First-principles data

With rev-vdW-DF2, we obtain for Pt(111) with adsorbed CH3CHC a d_min(C–Pt), adsorbate C to surface Pt of 1.98 angstrom, a longest C-C bond length in the adsorbate of 1.50 angstrom and a C–H bond length in the adsorbate of 1.10 angstrom.